First-principles data

formula & symmetry & system & functional & remark & result \\
\hline
Ni2Pt2Al & C2/m & - & DFT (PBEsol) & - & average volume per atom 12.9 Å³/atom \\
VAs4 & #15 & - & DFT (PBEsol) & - & lowest ω_opt(Γ) (< 0 if imaginary) 86.66 cm⁻¹ \\
Ga4NSb3 & #25 & - & r2SCAN meta-GGA & without LO-TO splitting & maximum zone-center phonon frequency (no LO-TO splitting) 541 cm⁻¹ \\
HfS & #109 & -3% biaxial (001) strain at constant perpendicular cell length & r2SCAN+SOC & - & computed band gap 0.00 eV \\
SnGe7C2 & #119 & +2% biaxial (100) strain at constant perpendicular cell length & r2SCAN meta-GGA & - & average nearest-neighbor distance 2.284 Å; minimum distance from Sn to its nearest neighbors 2.634 Å; d_max from Sn to its first coordination shell 2.636 Å \\
BaSrPd2Zn2 & #164 & - & PET-OMAD-S (machine-learned potential) & without LO-TO splitting & maximum zone-center phonon frequency (no LO-TO splitting) 186 cm⁻¹ \\
CdNbIr2 & P4/mmm & - & DFT (PBEsol) & - & single-crystal elastic constant C13 176.4 GPa; single-crystal elastic constant C33 281.4 GPa; single-crystal elastic constant C44 99.84 GPa; VRH Poisson's ratio 0.335; longitudinal sound speed in the polycrystalline material 4.448 km s⁻¹; S-wave velocity of the polycrystalline material 2.215 km s⁻¹ \\
TlSrSCl & R3m & on the lattice of KSrSCl & r2SCAN meta-GGA & - & computed smallest direct gap 2.805 eV \\
CdHgZn2Se4 & #111 & in the CdHgZn2S4 lattice & SOGGA & - & lowest ω_opt(Γ) (< 0 if imaginary) -32.29 cm⁻¹ \\
Cd2Si2PSbAs2 & #5 & +1% [010] uniaxial strain & PET-MAD-S 1.6 (machine-learned potential) & without LO-TO splitting & maximum zone-center phonon frequency (no LO-TO splitting) 440 cm⁻¹ \\
LuTi2Ga4 & #139 & +2.4% [001] uniaxial strain & HSE12+SOC & - & computed band gap 0.00 eV \\
MoAu5 & #12 & - & PET-OMat-S (machine-learned potential) & - & average volume per atom 17.5 Å³/atom \\